Computed values

loss of the acetylacetonate ligand from Rh(acac)(CO)2* to give Rh(CO)2* + acac* on Rh(111) bearing 15.9 preadsorbed Zn per nm², 1.57 nm² cell, acac: acetylacetonate
functional: harmonic transition-state theory on r²SCAN+rVV10//rev-vdW-DF2
remark: the same calculation in rev-vdW-DF2 missed its lab check on clean surfaces' barriers; the saddle is mainly another motion than the bond's breaking; the slab's lower magnetic state isn't used; may be too fast, as any rise to the separated fragments isn't counted
log10 of the forward rate constant in s⁻¹ (200 °C): 13.0
log10 of the forward rate constant in s⁻¹ (300 °C): 13.1
log10 of the forward rate constant in s⁻¹ (400 °C): 13.1
log10 of the reaction probability per collision from the gas (300 °C): 0.0